Simulation summary

When TiNi2Cu in Pmmn (with the a axis shorter than b) is calculated with RPBE + Boltzmann transport (remark: the same calculation in r2SCAN missed its lab check), the electron mean free path at 295 K, as ρλ over the phonon-limited resistivity (along a) is 8.01 nm, the electron mean free path at 295 K, as ρλ over the phonon-limited resistivity (along b) is 7.69 nm, the electron mean free path at 295 K, as ρλ over the phonon-limited resistivity (along c) is 7.27 nm, the current-weighted electron mean free path at 295 K (along a) is 8.79 nm, the current-weighted electron mean free path at 295 K (along b) is 8.83 nm and the current-weighted electron mean free path at 295 K (along c) is 8.32 nm.
We ran detailed balance with unit sticking on rev-vdW-DF2 on HI adsorbed on Si-terminated IrSi(011) (axes b < a < c) (remark: this method missed its lab check on binding energies; some starts fell apart, so it may be short-lived) and found that its log10 of the desorption rate constant in s⁻¹ (200 °C) is 10.6, its log10 of the desorption rate constant in s⁻¹ (300 °C) is 11.2 and its log10 of the desorption rate constant in s⁻¹ (400 °C) is 11.7.